Formula  Space group  System  Method  Remark  E_surf [J m-2]  experiment
Ga2AsSb  P3m1  (11-20) surface, 8.4 Å film  PET-OMAD-S+D3(BJ) (machine-learned potential)  -  0.7  -
theta-Al₂Cu  -  (101) facet, 7.6 Å thin film  PBE+D4  doubtful: it includes the strain energy of another functional's geometry  1.5  -
BeGeAs₂  R3m  (112̄0) facet, 5.8 Å thin film  PET-OMat-S (machine-learned potential)  -  0.7  -
Ag  Fm-3m  (111) surface, 7.2 Å film  SCC-DFTB (tight binding)  -  1.1  Ag (Fm-3m): mean surface energy = 1.1 J/m²
Hg₃Zn₂CdS₃Se₃  P31m  (101̄0) facet, 18.5 Å thin film  LDA  doubtful: it includes the strain energy of another functional's geometry  0.5  -
FeCoB₂  I4̄m2  (100) facet, 5.8 Å thin film  MACE-MPA-0 (machine-learned potential)  -  2.7  -
Mn  Fm3̄m  (111) facet, 6.1 Å thin film  RPBE  doubtful: it includes the strain energy of another functional's geometry  2.7  -
Co3Ni2Si10  C2/m  (100) surface, 11.0 Å film  r²SCAN  doubtful: it includes the strain energy of another functional's geometry  2.0  -
L12 AlFe₃  -  (111) facet, 4.2 Å thin film  MACE-MPA-0 (machine-learned potential)  -  1.8  -
L10 NiPt  P4/mmm  (110) surface, 9.6 Å film  LDA  doubtful: it includes the strain energy of another functional's geometry  2.6  -
GaAl4P5  I-4  (100) surface, 13.0 Å film  PBEsol  -  1.5  -
LiFeO₂  I4₁/amd  (001) facet, 6.1 Å thin film  rigid-ion Morse (force field)  -  2.2  -
chalcopyrite MgSiAs₂  -  (110) facet, 10.5 Å thin film  PBEsol  -  0.7  -
ordered Ba₀.₅Sr₀.₅O  R3̄m  (112̄0) facet, 5.7 Å thin film  vdW-DF-cx  doubtful: it includes the strain energy of another functional's geometry  1.5  -
CsCl-type YCu  -  (110) facet, 12.1 Å thin film  PW91  doubtful: it includes the strain energy of another functional's geometry  1.3  -
FeTi2S4  C2/m  (110) surface, 9.5 Å film  PET-OMat-S (machine-learned potential)  -  0.7  -
SnPbGe₂  P3m1  (112̄0) facet, 4.5 Å thin film  PET-OMAD-S (machine-learned potential)  -  0.6  -
CuScSe₂  I4̄2d  (110) facet, 4.0 Å thin film  PET-OMat-S (machine-learned potential)  -  0.2  -
CoAg  R3̄m  (112̄0) facet, 5.4 Å thin film  MACE-MPA-0 (machine-learned potential)  -  1.0  -
ordered Zr₁.₅Ti₀.₅N  Amm2  (010) facet, 7.7 Å thin film  PBE  -  2.1  -
Sc₂Nb₂AuAg  Cm  (010) facet, 7.6 Å thin film  PET-OMat-S (machine-learned potential)  -  1.4  -
CdHgZnS3  Cm  (010) surface, 4.1 Å film  PET-OMat-S (machine-learned potential)  -  0.2  -
ordered W₀.₂₅Mo₀.₇₅  R3̄m  (0001) facet, 5.5 Å thin film  r²SCAN  doubtful: it includes the strain energy of another functional's geometry  3.4  -
fcc Cu  -  (311) facet, 9.7 Å thin film  PBEsol  -  1.9  Cu (Fm-3m): mean surface energy = 1.7 J/m² (approximate, solid-vapour)